DFT results

Crystal, Space group, Case, Theory, Remark, Result
amorphous SiO2 with 4.1 OH groups/nm², -, "N atom (in C8H26N4Zr; bonded to H, 2 C and Zr; donating an H bond to O; one of 2 alike) of reacted Zr(NMe2)4 (turned into C8H26N4Zr (with H2 from the slab, on O)), surface coverage 0.69 nm⁻²", r2SCAN on r2SCAN+rVV10 geometries, "one small patch, and a learned potential made the glass; the surface is metastable, as it has a lower form; other products may be lower", "Bader charge of N (ground state) -1.23 e; Bader charge of N (with the core hole, counting its charge) -1.21 e; adsorbate's gain of Bader electrons with the core hole (which overstates the charge transfer) 0.08; range of the initial-state N 1s shifts over the like atoms (highest less lowest) 0.20 eV"
added fluorine atom in amorphous WSi2, -, "1 cell, minimum-energy site, neighbor distances d(Si) = 1.64, 2.47, 2.76 Å, excl. ZPE", RPBE on rescaled r2SCAN geometries, "not checked against measurements; a most stable site has a host atom moved to another place, and a lower one may have been missed; a learned potential made the glass", "solution energy at the most stable site (per atom, from F2 gas) -2.27 eV"
"Ru(0001), with a full layer of H in fcc hollows", -, "surface Ru atom (bonded to 2 H and 9 Ru, and to Cl of the adsorbate; level with the adsorbate-free surface's top heavy atom) beside reacted ClF3 (split into ClF2 (on Ru) and F (on Ru)), coverage 0.99 per nm²", r2SCAN+rVV10, other products may be lower, shortest bond length Ru-H 1.85 Å; longest bond length Ru-H 1.97 Å; shortest bond length Ru-Ru 2.62 Å; longest bond length Ru-Ru 2.79 Å; bond length Ru-Cl (to the adsorbate) 2.60 Å
H/Si(100)-(2×1) at 1 ML coverage (one H on each dimerized Si), -, "gain peak (mostly the antisymmetric C-H stretch of CH3 bonded to N; the lower in wavenumber of 2 such) in the infrared difference spectrum (after less before, reacting groups only, field normal to the surface, 20 cm-1 line width) of the step Si-H* + HfCp(NMe2)3 → Si-Hf(C5H5)(NMe2)2* + HNMe2, in-plane cell area of 1.2 nm²", r2SCAN+rVV10, "not checked against measurements; this method's intensities are noisy on Si and Ge, and weak ones by twofold or more; the product may have lower forms", "infrared intensity gained (per cell, as that of one line of the same height) 25 km/mol"
reaction 1/2 [NiCl2]2(g) + 8 SiH2Cl2(g) → NiSi2(s) + 6 SiHCl3(g) + 5 H2(g), -, -, rev-vdW-DF2, "this method missed its lab check, putting depositions too far uphill", electronic reaction energy -4.12 eV; reaction free energy with each gas at 1 bar (200 °C) -4.95 eV; reaction free energy with each gas at 1 bar (300 °C) -5.08 eV; reaction free energy with each gas at 1 bar (400 °C) -5.23 eV
nickel monoaluminide, #221, "F(i) defect, F incorporated from HF with loss of H2, at its preferred site coordinated to 2 Al and 2 Ni", RPBE on rescaled r2SCAN geometries, not checked against measurements, solution energy (without zero-point energy) 3.09 eV; solution energy (with zero-point energy from r2SCAN) 3.05 eV
wurtzite GaN containing 8.33 at.% indium relative to total cations, -, "(0001) film, εxx = εyy = +1%, single SQS cell (Ga44In4N48)", DFT (LDA), not checked against measurements, longitudinal sound speed along c at open circuit 7.73 km/s
low-density a-InGaZnO4 (ρ = 5.53 g/cm³), -, "Zn atom (bonded to 5 O; 4.00 Å from the defect) at interstitial H (charge -1; as H on metal; nearest metals In at 2.0 Å, In at 2.0 Å, Zn at 2.4 Å, Zn at 2.9 Å and In at 3.1 Å)", LAK on r2SCAN geometries, such values missed their lab check; a learned potential made the glass; usually not the lowest form at this charge, quadrupole coupling C_Q of ⁶⁷Zn -16.9 MHz
m-hafnia, -, "Ru(Hf) defect, charge -1, spin 1/2, about C1 symmetry, nucleus: Ru with 6 O at 1.99 to 2.23 Å, part of the defect and with the most spin", PBEsol on HSE06 geometries, "transition-metal guests' couplings missed their lab check; the orbital term is left out, and may be large", isotropic ¹⁰¹Ru hyperfine coupling a 44.7 MHz; axial ¹⁰¹Ru hyperfine coupling b (A∥ = a + 2b) -31.6 MHz
LaGa6, #125, structure optimized with r2SCAN, HSE06 + Boltzmann transport with a constant relaxation time, the same calculation in r2SCAN missed its lab check on Hall coefficients for a constant mean free path; so anisotropic that a polycrystal's value can lie far from the mean, ordinary weak-field Hall coefficient at 295 K (negative if electron-like) (field along a) -11.3 ×10⁻¹⁰ m³/C; ordinary weak-field Hall coefficient at 295 K (negative if electron-like) (field along c) -3.45 ×10⁻¹⁰ m³/C; ordinary weak-field Hall coefficient at 295 K (negative if electron-like) (averaged over directions) -8.65 ×10⁻¹⁰ m³/C
CHCHCHCH(CH)O adsorbed on the Mo(111) surface, -, -, rev-vdW-DF2, -, net Bader charge on the adsorbate -2.28 e; work function change on adsorption (one adsorbate per 1.2 nm²) -0.20 eV; highest harmonic wavenumber of the adsorbate 2977 cm-1
"amorphous Al2O3 with 7.2 OH per nm², carrying the product of O-H* + WF6 → O-WF5* + HF", -, "reaction WF5* + H2 → WHF4* + HF, 1.11 nm² cell, gas at 10 Pa", transition-state theory on ωB97M-V//r2SCAN+rVV10, not checked against measurements; one patch of a glass that a learned potential made; the precursor's own reaction is doubtful; the slab has a lower form, Arrhenius activation energy of the reaction from the adsorbed state (250 °C) 1.80 eV; log10 of the rate constant of the reaction from the adsorbed state in s⁻¹ (250 °C) -6.4; log10 of the reverse rate constant in s⁻¹ (250 °C) 3.1; Arrhenius activation energy of desorption of the gaseous product (250 °C) 0.72 eV; log10 of the rate constant of desorption of the gaseous product in s⁻¹ (250 °C) 8.9; log10 of the reaction probability per collision (250 °C) -19.4
Y2Ir3Ge5, #72, r2SCAN-optimized geometry with lattice parameters c < a < b, r2SCAN+SOC + Boltzmann transport with a constant mean free path, the same calculation in r2SCAN missed its lab check, apparent carrier density from the size of the mean Hall coefficient at 295 K 1.71 ×10²² cm⁻³; Hall mobility at 295 K per nm of mean free path 0.984 cm²/(V s)
perovskite BaTiO3 with 7 Ti replaced by Zr in a supercell of 8 formula units, -, "one stress-free quasi-random supercell, space group: R-3, pseudocubic axes: a ≤ b ≤ c, single domain, temperature: 0 K, strain: fixed", DFT (LDA), the same calculation in r2SCAN+rVV10 missed its lab check; a very soft mode makes the permittivity uncertain along one axis; functionals disagree on whether it's polar, mean static permittivity 256; static permittivity along a 256; static permittivity along b 256; static permittivity along c 256
aqueous Si-Sn scission with F⁻ as the etching species (SiH2(OH)-SnH3 cluster for SiGeSn), -, "1 M etchant, +3 explicit H2O, direct reaction, no adduct formed", ωB97M-V/SMD//B3LYP-D4, this method missed its lab check, "Gibbs energy of the reactant complex relative to the separated reactants (25 °C) 22.5 kJ/mol; Gibbs energy of the first transition state relative to the separated reactants (Si-F forms and Si-Sn breaks, 25 °C) 48.6 kJ/mol; Gibbs energy of the intermediate relative to the separated reactants (with the bond broken and a new group on the center, 25 °C) -14.0 kJ/mol; Gibbs energy of the second transition state relative to the separated reactants (H transfer, 25 °C) 17.5 kJ/mol; Gibbs energy of the product complex relative to the separated reactants (25 °C) -50.1 kJ/mol"
a free-standing (100) film of 6 cation layers cut from antipolar orthorhombic (Pbca) Hf0.5Zr0.5O2, -, "indexed on a 10.0 × 5.2 × 5.1 Å cell, Hf and Zr in alternate planes, with 1 × (O replaced by NH) on each face per 27 Å² cell", r2SCAN+rVV10, not checked against measurements, mean bond length of O bound to 4 cations (at the surface) 2.19 Å; mean Bader charge of O bound to 4 cations (at the surface) -1.35 e
amorphous oxide with a metal composition of In:Ga:Zn = 3:1:2, -, "O atom (bonded to 1 In and 2 Zn at 1.93 to 2.05 Å), quenched sample no. 6, free of defects", DFT (r2SCAN), such values missed their lab check; a learned potential made the glass, quadrupole coupling C_Q of ¹⁷O 2.96 MHz; field-gradient asymmetry η 0.57
amorphous TiO2 with 4.1 OH/nm², -, "bis(ethylcyclopentadienyl)ruthenium adsorbed on a full inhibitor layer of (dimethylamino)trimethylsilane (bound by SiMe3(NMe2) + H* → SiC3H9* + C2H7N; 3.4 per nm²), A = 1.46 nm² per cell", ωB97M-V//r2SCAN+rVV10, not checked against measurements; one patch of a glass that a learned potential made, molecular adsorption energy (negative if bound) -0.86 eV
aluminum nitride, -, "O(N)–V(Al) center, charge state -2", DFT (r2SCAN), such values missed their lab check, initial-state N 1s binding-energy shift from the perfect crystal (mean over 2 atoms 2.7 Å from the defect's centre) -2.53 eV; initial-state N 1s binding-energy shift from the perfect crystal (one atom 2.8 Å from the defect's centre) -2.24 eV; initial-state N 1s binding-energy shift from the perfect crystal (one atom 3.2 Å from the defect's centre) -0.63 eV; initial-state N 1s binding-energy shift from the perfect crystal (mean over 2 atoms 3.5 Å from the defect's centre) -0.61 eV; initial-state N 1s binding-energy shift from the perfect crystal (mean over 2 atoms 3.8 Å from the defect's centre) -0.65 eV
FeSi-type ruthenium monosilicide, #198, Mo(i) defect, hybrid DFT (HSE06), "an unsure finite-size correction; a lower state may be missing; spin-orbit coupling matters here, and is left out; less sure for a partly filled d or f shell; a level near a band edge may be too shallow; a charge may not be stable; this method missed its lab check", transition level above valence band (+3/+2) 0.03 eV; transition level below conduction band (+3/+2) 0.73 eV
the gas-phase reaction V(NtBu)(OiPr)3 → V(NtBu)(OH)(OiPr)2 + propene, -, -, PBE0-D3(BJ), not checked against measurements, activation enthalpy at 298 K (one step) 248.6 kJ/mol; activation entropy at 298 K and 1 bar (one step) 17 J/(mol K)
gas-phase DEA reaction FeH(CO) + e⁻ → Fe(CO) + H⁻, -, -, B2GP-PLYP-D3(BJ)//ωB97X-D3(BJ), not checked against measurements; spin-contaminated; a ground state's spin is unsure, thermochemical threshold energy at 0 K 2.64 eV
"TiN(111), with a full layer of O in the places of the next N, and H on one O in three", -, "N atom (in C8H27MoN4; bonded to 2 C and Mo) of reacted Mo(NMe2)4 (turned into C8H27MoN4 (with H3 from the slab, on O)), coverage 1.08 per nm²", PBEsol ΔSCF on r2SCAN+rVV10 geometries, "not checked against measurements; an idealized termination; other products may be lower; the hole is probably overscreened in this small cell; a charge-transfer final state, so the main line may lie higher", "core-level N 1s binding-energy shift (relative to N bonded to 2 C and Mo in gaseous Mo(NMe2)4, after adding the adsorbate-free surface's work function) -0.72 eV"
"otherwise H-covered Si(001)-2×1, with its top two layers of Ge", -, "reaction Cl* + H* → HCl(g) (recombinative desorption) at neighbouring atoms of two dimers in one row (Ge-Cl and Ge-H), 2.36 nm² cell", HSE06-D3(BJ)//r2SCAN+rVV10, not checked against measurements, "reaction energy (to the separated products) 2.41 eV; reaction energy (to the adsorbed products, before desorption) 2.04 eV; desorption energy of the gaseous product 0.37 eV"
amorphous oxide with a metal composition of In:Ga:Zn = 2:1:1, -, O atom (of those within 4 Å) whose 1s level changes most at an O vacancy (charge +2), LAK with a full core hole on r2SCAN geometries, such values missed their lab check; a learned potential made the glass; some sites aren't minima in HSE06; some sites include a lasting rearrangement of the glass, "onset of the O K-edge absorption (where the cross-section reaches 0.25 Mb, with 1 eV broadening, calibrated to ZnO's measured peak, mean over 16 sites) 531.50 eV; onset of the O K-edge absorption (where the cross-section reaches 0.25 Mb, with 1 eV broadening, calibrated to ZnO's measured peak, lowest of 16 sites) 530.07 eV; onset of the O K-edge absorption (where the cross-section reaches 0.25 Mb, with 1 eV broadening, calibrated to ZnO's measured peak, highest of 16 sites) 532.70 eV; scatter (1σ) of the onset of the O K-edge absorption (over 16 sites) 0.57 eV; centroid of the O K-edge absorption (over 528 to 548 eV, with 1 eV broadening, calibrated to ZnO's measured peak, mean over 16 sites) 538.47 eV; centroid of the O K-edge absorption (over 528 to 548 eV, with 1 eV broadening, calibrated to ZnO's measured peak, lowest of 16 sites) 537.90 eV"
the reaction SiCl* → Cl* + Si* on Sc/Si-terminated ScSi(010) (axes c < a < b), -, -, harmonic transition-state theory on optB88-vdW//rev-vdW-DF2, the same calculation in rev-vdW-DF2 missed its lab check on barriers; the program warned about an electronic state, "log10 of the backward rate constant in s⁻¹ (300 °C, per site at unit coverages) 2.0"
H-elimination step cyclo[C(CHCH2)CHCHCHCH]* → cyclo[C(CCH2)CHCHCHCH]* + H* on an IrAl(110) slab with Al/Ir termination, -, -, rev-vdW-DF2, not checked against measurements, reaction energy (each species adsorbed separately) 0.42 eV
reaction cyclo[CH(SiH)CHCHCHCH]* → cyclo[CH(Si)CHCHCHCH]* + H* on Si-terminated ZrSi2(021) (axes c < a < b), -, -, r2SCAN+rVV10//rev-vdW-DF2, not checked against measurements, reaction energy (each species adsorbed separately) -0.47 eV
amorphous Ga-Zn oxide (Ga:Zn = 1:5), -, "O atom (bonded to 4 Zn; 3.96 Å from the defect) at interstitial H (charge +1; as a hydroxyl; nearest metals Zn at 2.4 Å, Zn at 2.6 Å, Zn at 2.6 Å, Zn at 3.0 Å and Ga at 3.0 Å)", LAK on r2SCAN geometries, such values missed their lab check; a learned potential made the glass, quadrupole coupling C_Q of ¹⁷O -1.45 MHz
SrIr2B2, #70, "r2SCAN-relaxed structure, a < b < c", PBEsol + Boltzmann transport with a constant mean free path, not checked against measurements, "transverse orbital magnetoresistance Δρ/ρ (averaged over three axes, with field times mean free path at 100 T nm) 2.1 %; transverse orbital magnetoresistance Δρ/ρ (averaged over three axes, with field times mean free path at 1000 T nm) 62 %; longitudinal orbital magnetoresistance Δρ/ρ (averaged over three axes, with field times mean free path at 100 T nm) 0.94 %; longitudinal orbital magnetoresistance Δρ/ρ (averaged over three axes, with field times mean free path at 1000 T nm) 17 %"
the reaction CCCCC* → CCC* + C2* on Al-terminated γ-TiAl(110), -, -, harmonic transition-state theory on optB88-vdW//rev-vdW-DF2, "the same calculation in rev-vdW-DF2 missed its lab check on barriers; the saddle has no imaginary mode on a rigid slab; the barrier may be too low, as DFT didn't follow the whole path", "log10 of the forward rate constant in s⁻¹ (200 °C) 0.4; log10 of the forward rate constant in s⁻¹ (300 °C) 2.7; log10 of the forward rate constant in s⁻¹ (400 °C) 4.3; log10 of the backward rate constant in s⁻¹ (300 °C, per site at unit coverages) 2.4"
gas-phase reaction YCp3 + NH3 → YCp2(NH2) + CpH, -, -, ωB97M-V//PBE0-D3(BJ), not checked against measurements, reaction enthalpy at 298 K 89.1 kJ/mol; Gibbs energy of reaction at 298 K and 1 bar 73 kJ/mol; Gibbs energy of reaction at 500 K and 1 bar 63 kJ/mol; Gibbs energy of reaction at 700 K and 1 bar 52 kJ/mol